Calculated properties

Compound; Space group; Case; Theory; Remark; Result; measured
HZO (HfZrO4); P-1, #2; magnesium in an interstitial position (Mg_{i}), ordered alloy; HSE06; "the carriers may be the host's own; a lower state may be missing; a charge may not be stable; the host's gap may be too narrow; this method missed its lab check"; "(+/2+) defect level above the top of the valence band 4.77 eV; (+/2+) defect level below the bottom of the conduction band 0.68 eV; (0/+) defect level above the top of the valence band 4.92 eV; (0/+) defect level below the bottom of the conduction band 0.53 eV"; -
4H-SiC; P63mc; Co on Si's site, on the 2b site with 4 C neighbours at a mean 1.89 Å; HSE06; "less sure for a partly filled d or f shell; the host's gap may be too narrow; this method missed its lab check"; "(0/+) defect level above the top of the valence band 0.87 eV; (0/+) defect level below the bottom of the conduction band 2.27 eV; (-/0) defect level above the top of the valence band 1.17 eV; (-/0) defect level below the bottom of the conduction band 1.97 eV; (2-/-) defect level above the top of the valence band 1.84 eV; (2-/-) defect level below the bottom of the conduction band 1.30 eV"; -
diamond cubic silicon; Fd-3m, #227; substitutional tantalum (Ta_{Si}), energetically preferred configuration in each charge state; HSE06; -; "(0/+) defect level above the top of the valence band 0.36 eV; pressure coefficient of the (+1/0) transition level relative to the valence band maximum 60 meV/GPa; d[E_C − ε(+1/0)]/dP -77 meV/GPa"; Si (Fd-3m): defect level above the valence band = 0.58 eV (for Ta, donor)
monoclinic ZrO2; P21/c; As on Zr's site; r2SCAN with HSE06 band edges; "the host's gap may be too narrow; this method missed its lab check"; "(-/+) defect level above the top of the valence band 2.32 eV; (-/+) defect level below the bottom of the conduction band 2.89 eV"; -
GeSi3; P-4m2, #115; iodine replacing germanium (I_{Ge}), ordered alloy; HSE06; "a charge may not be stable; this method missed its lab check"; "(+/2+) defect level above the top of the valence band 0.28 eV; (+/2+) defect level below the bottom of the conduction band 0.64 eV"; -
argutite (germania); -; hydrogen in an interstitial position (H_{i}); DD-RSH-CAM + a hydrogenic model with r2SCAN's band mass; "the host's gap may be too wide; this method missed its lab check"; "(0/+) defect level above the top of the valence band 5.21 eV; (0/+) defect level below the bottom of the conduction band 0.02 eV"; -
GaAl7N8; Cm, #8; iron in an interstitial position (Fe_{i}), ordered alloy; HSE06; "a lower state may be missing; less sure for a partly filled d or f shell; a charge may not be stable; the host's gap may be too narrow; this method missed its lab check"; "(2+/3+) defect level above the top of the valence band 0.23 eV; (2+/3+) defect level below the bottom of the conduction band 5.00 eV; (2-/0) defect level above the top of the valence band 5.19 eV; (2-/0) defect level below the bottom of the conduction band 0.04 eV"; -
diamond (carbon); -; magnesium in an interstitial position (Mg_{i}); DD-RSH-CAM; "the carriers may be the host's own; a lower state may be missing; this method missed its lab check"; "(+/2+) defect level above the top of the valence band 2.50 eV; (+/2+) defect level below the bottom of the conduction band 3.05 eV; (0/+) defect level above the top of the valence band 3.20 eV; (0/+) defect level below the bottom of the conduction band 2.35 eV"; -
monoclinic hafnia; -; bromine replacing oxygen (Br_{O}), 3-fold Hf-coordinated O site, mean distance 2.08 Å, total magnetic moment 1 μB for q = +2 and 0 μB for q = +1; HISS; "it has rearranged away from the named sites; one charge is never the lowest (negative U); this method missed its lab check"; "(+/2+) defect level above the top of the valence band 1.09 eV; (+/2+) defect level below the bottom of the conduction band 5.49 eV"; -
N_S in free-standing monolayer 2H-WS2 under 4% biaxial tensile strain; -; -; HSE06; such values missed their lab check; "(0/+) defect level above the top of the valence band -0.11 eV; (0/+) defect level below the bottom of the conduction band 1.49 eV; ε(+1/0) vs. vacuum -5.99 eV; (-/0) defect level above the top of the valence band 0.81 eV; (-/0) defect level below the bottom of the conduction band 0.57 eV; ε(0/-1) vs. vacuum -5.07 eV"; -
alpha-quartz SiO2; P3221; C on Si's site; DD-RSH-CAM; "the carriers may be the host's own; a charge may not be stable; the host's gap may be too wide"; "(+/2+) defect level above the top of the valence band 2.54 eV; (+/2+) defect level below the bottom of the conduction band 8.38 eV"; -
free-standing hexagonal BN monolayer with one N atom replaced by Ni; -; -; dielectric-dependent range-separated hybrid r2SCAN; such values missed their lab check; "(0/+) defect level above the top of the valence band 3.36 eV; ε(+1/0) vs. vacuum -4.48 eV; (-/0) defect level above the top of the valence band 6.30 eV; ε(0/-1) vs. vacuum -1.54 eV"; -
sphalerite zinc telluride; -; germanium replacing tellurium (Ge_{Te}); r2SCAN+rVV10 with HSE06 band edges; "spin-orbit coupling matters here, and is left out; may be too deep"; "(0/+) defect level above the top of the valence band 0.26 eV; (0/+) defect level below the bottom of the conduction band 2.06 eV"; -
F on S's site beside a vacancy of S across the layer in free-standing monolayer 2H-MoS2; -; -; r2SCAN+rVV10 with spin–orbit coupling; such values missed their lab check; "(0/+) defect level above the top of the valence band 0.57 eV; (0/+) defect level below the bottom of the conduction band 1.16 eV; ε(+1/0) vs. vacuum -5.55 eV; (-/0) defect level above the top of the valence band 1.64 eV; (-/0) defect level below the bottom of the conduction band 0.09 eV; ε(0/-1) vs. vacuum -4.48 eV"; -
C-type yttria; -; yttrium-site vacancy (V_{Y}), energetically preferred configuration in each charge state; r2SCAN; "its two charges lie on unlike sites or axes; not checked against measurements"; "(3-/0) defect level above the top of the valence band 0.98 eV; pressure coefficient of the (0/-3) transition level relative to the valence band maximum 19 meV/GPa; d[E_C − ε(0/-3)]/dP 8 meV/GPa"; -
zinc-blende indium(III) phosphide; F-43m, #216; tungsten replacing indium (W_{In}); HSE06; "spin-orbit coupling matters here, and is left out; less sure for a partly filled d or f shell"; "(0/+) defect level above the top of the valence band 1.15 eV; (0/+) defect level below the bottom of the conduction band 0.26 eV"; -
an extra Ca atom in hydrogenated amorphous silicon nitride (SiN:H) with 20% H; -; mean over cells' lowest sites; r2SCAN; "not checked against measurements; the glass is a bond-switching model; the guest binds to a flaw of the glass in some cells; a charge between them is left out, as it didn't stay on the guest"; (0/2+) defect level above the top of the valence band 1.68 eV; -
wurtzite gallium(III) nitride; -; ruthenium in an interstitial position (Ru_{i}), N↑ − N↓ equivalent to 1 μB at q = +1 and 0 μB at q = 0, higher-lying local minimum at q = 0; HSE06; "one charge is never the lowest (negative U); one charge would lose its carrier to a band"; "(0/+) defect level above the top of the valence band 3.24 eV; (0/+) defect level below the bottom of the conduction band -0.02 eV"; -
single Cl atom adsorbed on free-standing puckered SnS monolayer; -; -; dielectric-dependent range-separated hybrid r2SCAN; such values missed their lab check; "(-/+) defect level above the top of the valence band 1.29 eV; (-/+) defect level below the bottom of the conduction band 1.79 eV; ε(+1/-1) vs. vacuum -4.38 eV"; -
sinoite (disilicon dinitride oxide); -; antimony replacing silicon (Sb_{Si}), energetically preferred configuration in each charge state; DD-r2SCAN; not checked against measurements; "(0/+) defect level above the top of the valence band 4.11 eV; pressure coefficient of the (+1/0) transition level relative to the valence band maximum 25 meV/GPa; d[E_C − ε(+1/0)]/dP 38 meV/GPa"; -
Cl adatom on free-standing monolayer 2H-MoTe2; -; -; rev-vdW-DF2; such values missed their lab check; "(0/+) defect level above the top of the valence band 0.11 eV; (0/+) defect level below the bottom of the conduction band 1.00 eV; ε(+1/0) vs. vacuum -4.97 eV; (-/0) defect level above the top of the valence band 0.34 eV; (-/0) defect level below the bottom of the conduction band 0.77 eV; ε(0/-1) vs. vacuum -4.74 eV"; -
Al substitutional at the Sn site of freestanding single-layer 1T-SnS2; -; -; rev-vdW-DF2; "a carrier spreads over the cell; one charge is never the lowest in HSE06 (negative U); its spin or shape changed in this method; such values missed their lab check"; "(0/+) defect level above the top of the valence band 0.67 eV; (0/+) defect level below the bottom of the conduction band 0.82 eV; ε(+1/0) vs. vacuum -6.28 eV; (-/0) defect level above the top of the valence band 0.39 eV; (-/0) defect level below the bottom of the conduction band 1.09 eV; ε(0/-1) vs. vacuum -6.55 eV"; -
YAG (yttrium aluminum garnet); Ia-3d, #230; silicon replacing oxygen (Si_{O}); G₀W₀@r2SCAN + r2SCAN relaxation energies; "the host's gap may be too narrow; not converged with the cell's size; not checked against measurements"; (0/2+) defect level above the top of the valence band 5.07 eV; -
magnesia (MgO); Fm-3m, #225; antimony replacing magnesium (Sb_{Mg}); G₀W₀@r2SCAN + r2SCAN relaxation energies; "an unsure finite-size correction; the host's gap may be too narrow; not converged with the cell's size; not checked against measurements"; (+/3+) defect level above the top of the valence band 3.74 eV; -